Simulation summary

HISS gives O vacancy near the amorphous Al<sub>2</sub>O<sub>3</sub>/amorphous InGa<sub>3</sub>Zn<sub>2</sub>O<sub>8</sub> interface (interface 1, depth 1.1 Å into a-InGa<sub>3</sub>Zn<sub>2</sub>O<sub>8</sub>, CN(Ga) = 2, CN(In) = 1) (remark: one site in one model; one charge is only metastable; the glass itself may hold the carrier; a lower structure may be missing; the same calculation in HSE06 missed its lab check) a Fermi level above the amorphous InGa<sub>3</sub>Zn<sub>2</sub>O<sub>8</sub> VBM at which charge states +2 and 0 have equal formation energy of 4.28 eV.
r²SCAN-D4//PBE0-D3(BJ) predicts that the gas-phase reaction Sn(tBu)(NMe2)3 + H2O → Sn(tBu)(NMe2)2(OH) + HNMe2 (remark: not checked against measurements) has a reaction enthalpy change, ΔH<sub>rxn</sub> (298 K) of -36.7 kJ mol⁻¹.
r²SCAN+rVV10 on rescaled r²SCAN geometries gives N migration by the interstitial mechanism in Nb (space group Im-3m) (remark: the same calculation in r2SCAN missed its lab check on diffusivities) a migration barrier for 3D diffusion without ZPE correction of 1.49 eV and a ZPE-corrected 3D migration barrier (ZPE from r2SCAN) of 1.46 eV.
HSE06 hybrid DFT gives barium at the aluminum position in AlN (aluminum nitride) a nearest-neighbour Ba–N distance, charge state -1 of 2.39 angstrom and a Δr(Ba) from the lattice site, q = -1 of 0.13 angstrom.
HSE06 on r²SCAN geometries predicts that an O atom (bonded to 2 Ga and 1 Zn; to 2 Ga and 2 Zn without the defect; 3.55 Å from the defect) at an O vacancy holding one H (charge -1; as H on metal; the missing O was bonded to 1 In, 2 Ga and 1 Zn; nearest metals Ga at 1.6 Å, In at 1.8 Å, Ga at 2.1 Å, Zn at 2.6 Å and Zn at 3.6 Å) in a-In–Ga–Zn–O with cation ratio In:Ga:Zn = 1:2:1 (remark: such values missed their lab check; a learned potential made the glass; metals trap two of the electrons, and in HSE06 such forms are almost never as stable as charge +1) has a ¹⁷O quadrupolar coupling constant C_Q of 3.69 MHz.
RPBE//rev-vdW-DF2 gives SiCl₂CH₃(ads) → SiClCH₃(ads) + Cl(ads) on Si-terminated Mo₃Si(110) (remark: not checked against measurements) a ΔE<sub>r</sub> (each adsorbed species calculated separately) of 0.08 eV.
ωB97M-V/C-PCM//B3LYP-D4 predicts that H<sub>3</sub>O⁺-mediated Si–C bond hydrolysis in Si(OSiH<sub>3</sub>)(OH)<sub>2</sub>–CH<sub>3</sub> (low-k SiCOH cluster model) in aqueous solution (dissociative route in 1 M etchant with 3 extra explicit solvent waters) (remark: this method missed its lab check; probably too high, as the hydronium must stay beside the bond) has a Gibbs energy of activation at 25 °C taken as the largest increase from the reactants or any preceding minimum of 174.2 kJ mol⁻¹ and a log10 of the reaction rate per bond in 1/s from the Eyring equation at 25 °C with 1 M etchant of -17.7.
rev-vdW-DF2 gives Al(CH<sub>3</sub>)F<sub>2</sub>* → Al(CH<sub>3</sub>)F* + F* on Ru(0001) (remark: this method puts whole depositions too far uphill) a ΔE<sub>r</sub> (each adsorbed species calculated separately) of 0.73 eV.